AlH(CH3)2 adsorbed on Al/Rh-terminated RhAl(110) by rev-vdW-DF2 (remark: this method missed its lab check; a bond is so stretched that an adsorbate may be little more than its pieces) => chemisorption or physisorption energy (negative if bound) -2.43 eV, energy of formation from Al(s), CH₄(g) and H₂(g) -0.64 eV
EtSH adsorbed on α-cristobalite SiO2(101) with 2.4 OSiMe3 and 2.4 OH per nm², not dissociated, surface concentration 0.61E14 cm-2 by r2SCAN+rVV10 (remark: not checked against measurements; one of several forms of this termination) => E_slab+ads − E_slab − E_ads,free -0.53 eV
Ni(Me-amd)2 adsorbed on Ni-terminated δ-Ni2Si(100) (axes b < a < c), Me-amd: N,N'-dimethylacetamidinate by rev-vdW-DF2 (remark: this method missed its lab check) => chemisorption or physisorption energy (negative if bound) -4.35 eV, E_f (vs. Ni(s), CH₄(g), NH₃(g), H₂(g)) 6.09 eV
Cr(CO)6 adsorbed on bare Cu(111), coverage 1.14 per nm², intact by vdW-DF2 (remark: the same calculation in r2SCAN+rVV10 missed its lab check; at best metastable, as a reacted form is lower in r2SCAN+rVV10) => E_slab+ads − E_slab − E_ads,free -0.33 eV
HBr adsorbed on hydroxylated α-Al2O3(0001), with 15.3 bridging OH per nm², coverage 0.73 per nm², intact by RPA+rSE@PBEsol//r2SCAN+rVV10 (remark: not checked against measurements; at best metastable, as a reacted form is lower in r2SCAN+rVV10) => E_slab+ads − E_slab − E_ads,free -0.28 eV
ZnEt2 adsorbed on bare C54-TiSi2(001), not dissociated, surface concentration 0.64E14 cm-2 by r2SCAN+rVV10 (remark: not checked against measurements; the thin slab distorts; the surface is metastable, as it has a lower form) => E_slab+ads − E_slab − E_ads,free -2.32 eV
acetylacetone (enol) adsorbed on bare W(110), coverage 0.88 per nm², intact by vdW-DF2 (remark: the same calculation in r2SCAN+rVV10 missed its lab check) => E_slab+ads − E_slab − E_ads,free -1.48 eV
RuCp2 adsorbed on bare In0.5Ga0.5As(110), not dissociated, surface concentration 0.69E14 cm-2 by ωB97M-V//r2SCAN+rVV10 (remark: the same calculation in r2SCAN+rVV10 missed its lab check; the alloy is an ordered stand-in) => E_slab+ads − E_slab − E_ads,free -0.88 eV
AlMe2Cl adsorbed on bare WC(0001), ending in W, not dissociated, surface concentration 1.14E14 cm-2 by vdW-DF2 (remark: the same calculation in r2SCAN+rVV10 missed its lab check; counts from the monomer, though the vapour can be largely dimers; at best metastable, as a reacted form is lower in r2SCAN+rVV10) => E_slab+ads − E_slab − E_ads,free -1.20 eV
TiF3 adsorbed on Al-terminated γ-TiAl(110) by rev-vdW-DF2 (remark: this method missed its lab check) => chemisorption or physisorption energy (negative if bound) -2.68 eV, energy of formation from Ti(s), HF(g) and H₂(g) -5.88 eV
HfCp(NMe2)3 adsorbed on bare Si(100), with buckled dimers (p(2×2)), coverage 0.85 per nm², intact by ωB97M-V//r2SCAN+rVV10 (remark: the same calculation in r2SCAN+rVV10 missed its lab check; partly dissociated, with a bond stretched by over 18%) => E_slab+ads − E_slab − E_ads,free -3.73 eV
MoF₆ adsorbate on a tetragonal MoSi₂(112) slab with Si termination and a pre-existing Mo adlayer of 19.4 atoms nm⁻², periodic surface cell of 1.24 square nanometres by r2SCAN+rVV10//rev-vdW-DF2 (remark: the same calculation in rev-vdW-DF2 missed its lab check on clean surfaces; the surface itself rearranges; the layer rearranges into a lower form than its reference; an adsorbed state may be short-lived) => chemisorption or physisorption energy (negative if bound) -6.16 eV
Ru(tmm)(CO)3 adsorbed on Ru/Si-terminated CsCl-type RuSi(110) precovered with 2.4 tmm per nm², 1.7 nm² cell, tmm: trimethylenemethane by r2SCAN+rVV10//rev-vdW-DF2 (remark: the same calculation in rev-vdW-DF2 missed its lab check on clean surfaces) => chemisorption or physisorption energy (negative if bound) -0.64 eV, change in adsorption energy relative to the clean surface (positive = weaker binding) -0.01 eV
AlCl on the (0001) surface of ruthenium by RPBE//rev-vdW-DF2 (remark: the same calculation in rev-vdW-DF2 missed its lab check) => chemisorption or physisorption energy (negative if bound) -2.63 eV, energy of formation from Al(s), HCl(g) and H₂(g) -2.29 eV
Al(Me-amd)(CH3)2 adsorbed on Rh(111), Me-amd: N,N'-dimethylacetamidinate by RPBE//rev-vdW-DF2 (remark: the same calculation in rev-vdW-DF2 missed its lab check; some starts fell apart, so it may be short-lived) => chemisorption or physisorption energy (negative if bound) -0.13 eV, E_f (vs. Al(s), CH₄(g), NH₃(g), H₂(g)) 5.51 eV
Ti(NMe2)4 adsorbed on a free monolayer of MoS2, not dissociated, surface concentration 0.72E14 cm-2 by rev-vdW-DF2//r2SCAN+rVV10 (remark: not checked against measurements) => E_slab+ads − E_slab − E_ads,free -0.67 eV